{"compound": "Ti2In", "space_group": "Cmcm", "system": "biaxially strained by -0.75% in the (001) plane", "method": "r2SCAN+SOC", "electronic density of states near the Fermi level (within about 0.2 eV) [states/eV per atom]": 0.834, "strain energy per atom [meV/atom]": 1.590, "average in-plane stress (tensile positive) [GPa]": -1.984}
{"compound": "MgCd2O3", "space_group": "P-3m1", "method": "PET-OMAD-S (machine-learned potential)", "mean atomic volume [Å³/atom]": 11.8}
{"compound": "Ta4GeSn3", "space_group": "P-43m", "method": "PBEsol", "min. optical phonon freq. at Γ (imag. as negative) [1/cm]": -55.19}
{"compound": "TaTiMo4", "space_group": "P-3m1", "method": "PET-OMat-S (machine-learned potential)", "formation energy [eV/atom]": -0.11}
{"compound": "Sc2TaNbGe2", "space_group": "P-4m2", "method": "r2SCAN", "ρλ product along [001] [10⁻¹⁶ Ω m²]": 11.66}
{"compound": "HfZrCo2As2", "space_group": "P-4m2", "method": "revPBE0", "computed E_g^dir [eV]": 2.553}
{"compound": "LiHfPdAl", "space_group": "F-43m", "method": "r2SCAN", "formation energy [eV/atom]": -0.65}
{"compound": "BaSrTiNbO6", "space_group": "F-43m", "method": "MACE-MPA-0 (machine-learned potential)", "incompressibility [GPa]": 162}